triclinic copper iron sulfide Cu$_2$Fe$_3$S$_{10}$ [No. 1] by r²SCAN -> shear modulus 87 GPa, Young's modulus 209 GPa
monoclinic thallium barium rhenium oxide TlBa$_2$ReO$_6$ [No. 14] by r²SCAN -> shear modulus 24 GPa, Young's modulus 64 GPa
monoclinic CuV(PO$_4$)$_2$ [No. 11] by r²SCAN -> shear modulus 44 GPa, Young's modulus 102 GPa
Sn2BiTe [R-3m] by PBEsol -> shear modulus 15 GPa, Young's modulus 41 GPa
orthorhombic Y211 (BaY$_2$CuO$_5$) [No. 62] by r²SCAN -> shear modulus 71 GPa, Young's modulus 180 GPa [lab value: Young's modulus = 213 GPa]
monoclinic gadolinium titanium niobate (GdTiNbO$_6$) [No. 14] by r²SCAN -> shear modulus 77 GPa, Young's modulus 200 GPa
hexagonal thallium zirconium telluride TlZr$_4$Te$_5$ [No. 187] by r2SCAN+rVV10 -> shear modulus 38 GPa, Young's modulus 96 GPa
cubic KSbTe$_2$ [No. 227] by r2SCAN+rVV10 -> shear modulus 18 GPa, Young's modulus 46 GPa
trigonal magnesium tantalate (MgTa$_2$O$_6$) [No. 162] by r²SCAN -> shear modulus 71 GPa, Young's modulus 182 GPa
rhombohedral nickel oxide Ni$_5$O$_8$ [No. 166] by r2SCAN+U -> shear modulus 75 GPa, Young's modulus 189 GPa
monoclinic lithium magnesium tin selenide Li$_2$MgSnSe$_4$ [No. 7] by r2SCAN+rVV10 -> shear modulus 14 GPa, Young's modulus 36 GPa
tetragonal neodymium bismuth telluride Nd$_4$Bi$_3$Te [No. 139] by r2SCAN+rVV10 -> shear modulus 35 GPa, Young's modulus 88 GPa
monoclinic intermetallic Pt$_8$CuAg$_{13}$Au$_2$ [No. 8] by r²SCAN -> shear modulus 42 GPa, Young's modulus 116 GPa
monoclinic bismuth monotelluride (BiTe) [No. 6] by r2SCAN+rVV10 -> shear modulus 14 GPa, Young's modulus 37 GPa
monoclinic Cs$_2$BaSiO$_4$ [No. 14] by r²SCAN -> shear modulus 11 GPa, Young's modulus 30 GPa
rhombohedral hafnium vanadium nitride Hf$_3$V$_2$N$_6$ [No. 166] by PBEsol -> shear modulus 110 GPa, Young's modulus 287 GPa